DFT results

Calculations on V4Ru3Co (space group P4/mmm) with DFT (r2SCAN) yield a DOS near E_F (about ±0.4 eV) of 0.945 states/eV per atom, a spin polarization near the Fermi level of 60.73 % and a largest atomic spin magnetic moment of 1.507 Bohr magnetons.
With MS-PBEl, we obtain for a tantalum-on-niobium substitution (site 2 of 3) in Nb3WS8 (space group Cm) (1/9 substitution) a DOS near E_F (about ±0.4 eV) of 0.538 states/eV per atom.
With DFT (LDA), we obtain for Sc4AsPSe2 (space group P2/m) a DOS near E_F (about ±0.4 eV) of 0.419 states/eV per atom.
With DFT (r2SCAN), we obtain for a hydrogen-on-oxygen substitution (3-fold site) in orthorhombic SrCuO2 (1/16 substitution) a DOS near E_F (about ±0.4 eV) of 0.184 states/eV per atom.
With hybrid DFT (HSE06), we obtain for Ta2Mn3Ni (space group P63/mmc) a DOS near E_F (about ±0.4 eV) of 0.594 states/eV per atom.
With hybrid DFT (HSE06), we obtain for ScRh2Pt (space group P4/mmm) a DOS near E_F (about ±0.4 eV) of 0.587 states/eV per atom.
Calculations on TiPt3CuAg (space group Pm) with rev-vdW-DF2 yield a DOS near E_F (about ±0.4 eV) of 0.439 states/eV per atom.
Calculations on a tin-on-nickel substitution (site 1 of 2) in CaNi4O8 (space group R-3m) (1/8 substitution) with HSE12s yield a DOS near E_F (about ±0.4 eV) of 0.000 states/eV per atom, a total magnetic moment per cell of 4 Bohr magnetons and a largest atomic spin magnetic moment of 1.798 Bohr magnetons.
With DFT (PBEsol), we obtain for a copper-on-ruthenium substitution in CaRu2Zn2B (space group P4/mmm) (1/8 substitution) a DOS near E_F (about ±0.4 eV) of 0.523 states/eV per atom.
With DFT (LDA), we obtain for Y6InTe5 (space group C2/m) a DOS near E_F (about ±0.4 eV) of 0.440 states/eV per atom.
Calculations on Zr substituting for Ta (site 1 of 2) in TaIr3 (space group R-3m) (1 in 12) with optB88-vdW yield a DOS near E_F (about ±0.4 eV) of 0.431 states/eV per atom.
Calculations on Ba5Pd2Bi (space group Fmmm) with BLYP yield a DOS near E_F (about ±0.4 eV) of 0.766 states/eV per atom.
With vdW-DF2, we obtain for neutral antisite zinc on the lanthanum sublattice in Mg8LaZn4 (space group I4/mmm) (52 atoms per supercell) a DOS near E_F (about ±0.4 eV) of 0.416 states/eV per atom.
With MS-B86bl, we obtain for CrPd6Ru2 (space group Immm) (remark: doubtful) a DOS near E_F (about ±0.4 eV) of 1.065 states/eV per atom, a spin polarization near the Fermi level of 11.59 % and a largest atomic spin magnetic moment of 2.888 Bohr magnetons.
With hybrid DFT (HSE06), we obtain for BaMnGa2Ge (space group P2/m) a DOS near E_F (about ±0.4 eV) of 0.273 states/eV per atom.
Calculations on a neutral C vacancy in HfZr4C4 (space group I4/m) (36-atom cell) with hybrid DFT (HSE06) yield a DOS near E_F (about ±0.4 eV) of 0.262 states/eV per atom.
Calculations on Li substituting for Ir in NbIr (space group P4/mmm) (1 in 16) with r2SCAN+SOC yield a DOS near E_F (about ±0.4 eV) of 0.743 states/eV per atom.
Calculations on Hf8TeSeS2 (space group Imm2) with DFT (r2SCAN) yield a DOS near E_F (about ±0.4 eV) of 0.406 states/eV per atom and an energy relative to the composition-weighted average of Hf4SeS and Hf4TeS in their P-6m2 forms of 13.35 meV per atom.
With DFT (PBEsol), we obtain for Zn substituting for Al (next to 8 Al and 4 Rh) in Rh2Al5 (space group P63/mmc) (1 in 20) a DOS near E_F (about ±0.4 eV) of 0.248 states/eV per atom.
Calculations on CaZn (space group R-3m) with DFT (PBEsol) yield a DOS near E_F (about ±0.4 eV) of 0.743 states/eV per atom.
Calculations on ZrTaSn2Se8 (space group P2/m) with DFT (LDA) yield a DOS near E_F (about ±0.4 eV) of 0.306 states/eV per atom.
Calculations on a neutral Co vacancy in WCoNi2 (space group I-4m2) (32-atom cell) with hybrid DFT (HSE06) yield a DOS near E_F (about ±0.4 eV) of 0.422 states/eV per atom.
With DFT (r2SCAN), we obtain for Ge substituting for Si in FeAl6Si2 (space group P-62m) (1 in 6) a DOS near E_F (about ±0.4 eV) of 0.345 states/eV per atom.
Calculations on Ga2Al6N5P3 (space group Cm) with DFT (LDA) yield a DOS near E_F (about ±0.4 eV) of 0.091 states/eV per atom.
Calculations on Ta5Nb6Pd (space group Immm) with DFT (r2SCAN) yield a DOS near E_F (about ±0.4 eV) of 0.975 states/eV per atom.
With DFT (PBEsol), we obtain for LaIr4Ge6 (space group I-42m) a DOS near E_F (about ±0.4 eV) of 0.327 states/eV per atom, a G_VRH of 66.55 GPa, a Young's modulus (Voigt–Reuss–Hill average) of 175.8 GPa, an elastic stiffness coefficient c11 of 280.2 GPa, an elastic stiffness coefficient c12 of 95.19 GPa and an elastic stiffness coefficient c13 of 102.5 GPa.
With DFT (PBEsol), we obtain for LaMn6Sn4Ge2 (space group P6/mmm) a DOS near E_F (about ±0.4 eV) of 0.633 states/eV per atom, a spin polarization near the Fermi level of -8.31 %, a G_VRH of 83.82 GPa, a Young's modulus (Voigt–Reuss–Hill average) of 207.1 GPa, an elastic stiffness coefficient c11 of 249.9 GPa and an elastic stiffness coefficient c12 of 79.16 GPa.
With WC, we obtain for Nb3Al5 (space group P4/mmm) a DOS near E_F (about ±0.4 eV) of 0.454 states/eV per atom.
With DFT (PBEsol), we obtain for TiV2Pt9 (space group P4/mmm) a DOS near E_F (about ±0.4 eV) of 0.890 states/eV per atom, a spin polarization near the Fermi level of 59.67 % and a largest atomic spin magnetic moment of 1.468 Bohr magnetons.
With optB88-vdW, we obtain for GeSiCSn (space group Pmc21) a DOS near E_F (about ±0.4 eV) of 0.062 states/eV per atom.
Calculations on Ni6Fe4CoPt (space group P1) with DFT (PBEsol) yield a DOS near E_F (about ±0.4 eV) of 1.040 states/eV per atom, a spin polarization near the Fermi level of -50.41 %, a largest atomic spin magnetic moment of 2.652 Bohr magnetons and an energy relative to the composition-weighted average of Ni3Fe2Co and Ni3Fe2Pt in their Cm forms of 4.877 meV per atom.
With HSE12s, we obtain for a tin-on-magnesium substitution (13-fold site) in Mg2Ga (space group P-62c) (8.33% Sn-doped) a DOS near E_F (about ±0.4 eV) of 0.292 states/eV per atom.